DFT results

[r2SCAN+rVV10] Pb2Se3 (lead selenide) in P-3m1, (11-21) slab: surface energy = 0.29 J/m²
[DFT (r2SCAN)] As1 Bi3 O12 W2 in P1: volume = 13.9 Å³ per atom